- TiTaSi<sub>2</sub>As<sub>2</sub> [P4mm, tetragonal]: r2SCAN density of states at the Fermi energy 0.29 per eV per atom
- Ti2MoMn3 [P4/mmm]: r2SCAN density of states at the Fermi energy 0.41 per eV per atom
- SrAu<sub>2</sub>Zn<sub>9</sub> intermetallic [I4<sub>1</sub>/amd, tetragonal]: r2SCAN density of states at the Fermi energy 0.31 per eV per atom
- hafnium aluminum germanide (Hf<sub>4</sub>AlGe) [I422, tetragonal]: r2SCAN density of states at the Fermi energy 0.58 per eV per atom
- La<sub>2</sub>Ir<sub>5</sub>Zn<sub>5</sub> intermetallic [Pmmm, orthorhombic]: r2SCAN density of states at the Fermi energy 0.57 per eV per atom
- Hf<sub>3</sub>Cu<sub>4</sub> intermetallic [I4/mmm, tetragonal]: r2SCAN density of states at the Fermi energy 0.37 per eV per atom
- Pd<sub>6</sub>Cu<sub>3</sub>In intermetallic [P2<sub>1</sub>/m, monoclinic]: r2SCAN density of states at the Fermi energy 0.30 per eV per atom
- nickel cobalt sulfide (Ni<sub>2</sub>CoS<sub>4</sub>) [Imma, orthorhombic]: r2SCAN density of states at the Fermi energy 0.44 per eV per atom